Computed values

Mg4 Sr1 Y3 (P4/mmm), Ag atom occupying a Mg lattice site, 1 in 16
functional: PBEsol
near-Fermi-level density of states (DOS, window half-width ≈ 0.4 eV): 0.996 states/eV per atom

As6 B1 Ga4 In1 (P-4m2), neutral vacant As site (next to 2 B and 2 Ga), 24-atom cell, from the pure elements
functional: HSE06
remark: doubtful: it includes the strain energy of another functional's geometry
defect formation energy: 3.49 eV

As1 Ga4 In2 P5 (P3m1), Pb atom occupying a Ga lattice site (site 2 of 4), 1 in 16
functional: HSE06
remark: doubtful
total spin magnetic moment of the cell: 0.000 μ_B
largest atomic spin magnetic moment: 0.000 μ_B

rhombohedral double perovskite Ba2BiTaO6, Zr atom occupying a Ta lattice site, 1 in 4
functional: r2SCAN-L
remark: doubtful
total spin magnetic moment of the cell: 0.408 μ_B
largest atomic spin magnetic moment: 0.025 μ_B

Mg3Y3Zn2Al (P-62m)
functional: LDA
remark: doubtful: it includes the strain energy of another functional's geometry
heat of formation: -0.26 eV per atom

Ba1 Mn1 O8 S2 (R-3), neutral Cu interstitial defect, 36-atom cell, from the pure elements
functional: HSE06
defect formation energy: 4.62 eV

Ag1 Cu3 Ni2 Sn2 (11-20) surface (R-3m), 4.3 Å film
functional: r2SCAN
γ_surf: 1.05 J m-2

CaScSb (P4/nmm), neutral Sc-on-Ca antisite, 24-atom cell, from the pure elements
functional: r2SCAN
defect formation energy: 0.42 eV

Cu1 Pd2 Sc1 (P4/mmm), Cd atom occupying a Pd lattice site, 1 in 16
functional: vdW-DF3-opt2
near-Fermi-level density of states (DOS, window half-width ≈ 0.4 eV): 0.523 states/eV per atom

Bi2 O2 Se1 (I4/mmm), Ag atom occupying a Bi lattice site, 1 in 10
functional: PBEsol+D3
remark: doubtful: it includes the strain energy of another functional's geometry
energy of substitution: 3.85 eV

alpha-RuP4 (P21/c)
functional: LDA
remark: doubtful: it includes the strain energy of another functional's geometry
heat of formation: -0.51 eV per atom

Ag1 Ga1 Te2 (11-20) surface (R3m), 6.7 Å film
functional: r2SCAN+SOC
ionization potential: 5.20 eV

Zr2NbSe6 (C2/m)
functional: r2SCAN+D3(BJ)
heat of formation: -1.33 eV per atom

Ca1 Sb2 Zn2 (10-11) surface (P-3m1), 10.2 Å film
functional: PET-MAD-S 1.6 (machine-learned potential)
γ_surf: 0.42 J m-2

YZr4N4 (I4/m), (001) surface, 9.1 Å film
functional: PET-OMAD-S (machine-learned potential)
γ_surf: 1.48 J m-2

Y3Pd2Al7 (R-3m), Si substituting for Al (6-fold site), 3.57% Si
functional: PBEsol
near-Fermi-level density of states (DOS, window half-width ≈ 0.4 eV): 0.485 states/eV per atom